Simulation summary

CaF2 (Fm-3m), interstitial Au / HSE06 (remark: the guest may have taken a host atom's site) / distance from the Au atom to its nearest neighbour, F (charge +3) 1.90 Å / distance from the Au atom to its nearest neighbour, F (charge +2) 2.07 Å / distance from the Au atom to its nearest neighbour, Ca (charge -1) 2.58 Å